Simulation summary

CaMgY4O8 (Amm2)
functional: PBEsol
remark: doubtful
hole mass (harmonic mean over directions): 1.224 m_e

Li2AgGa3O6 (C2/m, no. 12)
functional: PBEsol
highest zone-centre vibration of the computed cell: 693.3 cm⁻¹

Hf2Ti2C3 (I4/mmm, no. 139)
functional: PBEsol
density of states within about 0.2 eV of the Fermi level: 0.437 states/eV per atom
shear modulus (Hill average): 137.7 GPa
Young's modulus (Hill average): 338.0 GPa
elastic constant C11: 455.3 GPa
elastic constant C12: 87.09 GPa
elastic constant C13: 100.5 GPa

K2NaInI4 (P2/m, no. 10), [010] axis strained uniaxially by -0.75%
functional: HISS+SOC
calculated band gap: 3.56 eV